DFT results

a-HfO₂ (F coverage: 6.7 nm⁻²), tricarbonyl(2,3-dimethylbutadiene)ruthenium adsorbed, simulation cell cross-section 1.19 nm² / r2SCAN+rVV10 (remark: one patch of a glass that a learned potential made; the slab has a lower form) / d_min(O_molecule–Hf_surface): 2.57 Å / total Bader charge of the adsorbed molecule: 0.02 e
bare Ru(0001), reaction HfCp2Me2 → C12H15Hf* + H* (by C-H scission; HfCp2Me2 = bis(cyclopentadienyl)dimethylhafnium) at a full inhibitor layer of (dimethylamino)trimethylsilane (bound by SiMe3(NMe2) → SiC5H14N* + ½ H2; 1.9 per nm²), 1.57 nm² cell / r2SCAN+rVV10 (remark: the inhibitors move aside, over an unknown barrier) / Bader atomic charge of the Ru atom taking part in the reaction, at the transition state: 0.06 e / Bader atomic charge of the C atom taking part in the reaction, at the transition state: -0.28 e / Bader atomic charge of the H atom taking part in the reaction, at the transition state: -0.01 e
bare TiN(100), reaction C2H5O* → C2H5* + O* at a full inhibitor layer of ethanol (bound by EtOH → C2H5O* + ½ H2; 6.7 per nm²), 1.78 nm² cell / transition-state theory on r2SCAN+rVV10 (remark: this method missed its lab check on layers' densities and losses; the product can fall back, so it assumes a further step that takes 1 s; the products may lie far above their lowest places; with estimated vibrations) / log10(r_net / s⁻¹) per site at 150 °C, competing reactions neglected: -9.0 / log10(r_net / s⁻¹) per site at 250 °C, competing reactions neglected: -5.6 / log10(r_net / s⁻¹) per site at 350 °C, competing reactions neglected: -4.6 / log10(r_net / s⁻¹) per site at 450 °C, competing reactions neglected: -3.9
amorphous Al₂O₃ with 7.2 OH/nm², reaction O-H* + MoCl5 → O-MoCl4* + HCl at a full inhibitor layer of octylphosphonic acid (bound by OctPO3H2 → OctPO3H2*; 4.5 per nm²), less one molecule per cell,, simulation cell cross-section 1.11 nm² / optB88-vdW//r2SCAN+rVV10 (remark: not checked against measurements; from a constrained structure, not a true saddle; one patch of a glass that a learned potential made; the reference layer relaxed to a lower form; the slab has a lower form; the true top may be higher) / apparent activation energy relative to the separated reactants: 0.10 eV / Ea from the adsorbed state: 1.37 eV / change in transition-state energy on inhibition, inhibited minus uninhibited, most favourable site on each surface: 1.33 eV
clean W(110) surface, reaction HfCp2Cl2 → C10H9Cl2Hf* + H* (by C-H scission; HfCp2Cl2 = dichlorobis(cyclopentadienyl)hafnium) at a full inhibitor layer of butanethiol (bound by BuSH → C4H9S* + ½ H2; 6.1 per nm²), less one molecule per cell,, 1.48 nm² supercell, gas pressure 10 Pa / transition-state theory on optB88-vdW//r2SCAN+rVV10 (remark: not checked against measurements; the inhibitors move aside, over an unknown barrier; the reference layer relaxed to a lower form; with estimated vibrations) / Arrhenius activation energy of the reaction from the adsorbed state at 250 °C: 2.70 eV / log10[k(250 °C)/s⁻¹] for the adsorbed precursor state reacting: -14.0 / base-10 logarithm of the reverse rate coefficient in s⁻¹ at 250 °C: 6.9 / log10 of the probability of reaction per gas-surface collision at 250 °C: -24.7
clean Cu(111) surface, reaction Ru(EtCp)(dmpd) → C14H19Ru* + H* (by C-H scission; Ru(EtCp)(dmpd) = (2,4-dimethylpentadienyl)(ethylcyclopentadienyl)ruthenium) at a full inhibitor layer of acetylacetone (enol) (bound by Hacac → C5H7O2* + ½ H2; 2.7 per nm²), 1.48 nm² supercell, gas pressure 10 Pa / transition-state theory on optB88-vdW//r2SCAN+rVV10 (remark: not checked against measurements; an unconfirmed saddle; the inhibitors move aside, over an unknown barrier; with estimated vibrations) / Arrhenius activation energy of the reaction from the adsorbed state at 250 °C: 2.13 eV / log10[k(250 °C)/s⁻¹] for the adsorbed precursor state reacting: -6.4 / base-10 logarithm of the reverse rate coefficient in s⁻¹ at 250 °C: 6.4 / log10 of the probability of reaction per gas-surface collision at 250 °C: -18.6
clean Mo(110) surface, reaction CH3O3S* + H2 → MeSO3H + H* at a full inhibitor layer of methanesulfonic acid (bound by MeSO3H → CH3SO3* + ½ H2; 5.9 per nm²), simulation cell cross-section 1.54 nm² / optB88-vdW//r2SCAN+rVV10 (remark: r2SCAN+rVV10 missed its lab check on layers' densities and losses) / energy of the adsorbed products relative to the separated reactants: 0.26 eV / reaction energy from the separated reactants to the separated products: 1.60 eV / desorption energy of the gaseous by-product: 1.34 eV
amorphous Si3N4 with 4.3 NH2 and 4.3 NH per nm², reaction N-H* + Ru(tmm)(CO)3 → N-Ru(CO)3(tmm·H)* (Ru(tmm)(CO)3 = tricarbonyl(trimethylenemethane)ruthenium) at a full inhibitor layer of octylphosphonic acid (bound by OctPO3H2 + NH2* → PC8H18O3* + NH3; 4.3 per nm²), less one molecule per cell,, 1.16 nm² cell / r2SCAN+rVV10 (remark: not checked against measurements; a lower path may exist; energies may be too low, as the slab itself rearranged; from a constrained structure, not a true saddle; its edge-sharing tetrahedra may be unusually reactive; one patch of a glass that a learned potential made; the reference layer relaxed to a lower form; the slab has a lower form) / apparent activation energy relative to the separated reactants: 5.08 eV / Ea from the adsorbed state: 5.78 eV / change in transition-state energy on inhibition, inhibited minus uninhibited, most favourable site on each surface: 4.71 eV
amorphous SiO₂ with 4.1 OH/nm², reaction O-H* + TiBr4 → O-TiBr3* + HBr at a full inhibitor layer of (dimethylamino)trimethylsilane (bound by SiMe3(NMe2) + H* → SiC3H9* + C2H7N; 2.8 per nm²), less one molecule per cell,, simulation cell cross-section 1.45 nm² / r2SCAN+rVV10 (remark: not checked against measurements; one patch of a glass that a learned potential made; the slab has a lower form) / apparent activation energy relative to the separated reactants: 0.32 eV / Ea from the adsorbed state: 0.82 eV / change in transition-state energy on inhibition, inhibited minus uninhibited, most favourable site on each surface: 0.55 eV / energy of the adsorbed products relative to the separated reactants: -0.11 eV / reaction energy from the separated reactants to the separated products: 0.24 eV